DFT results

PBE0-D3(BJ) predicts that gaseous [GaMe2(SH)]2 has a dipole moment of 1.18 D, a highest occupied molecular orbital eigenvalue, ε_HOMO of -7.43 eV, a theoretical H-L gap of 6.87 eV, an E_ZPVE of 432.5 kJ mol⁻¹, a standard molar entropy S°_m(298 K) of 536 J/(mol K) and a harmonic wavenumber of the most intense infrared absorption of 772 cm-1.